DFT results

When PbBaPI [Pmm2] is calculated with DFT (PBE), the lowest q = 0 optical phonon frequency ν_opt (minus sign if imaginary) is -26.26 cm-1.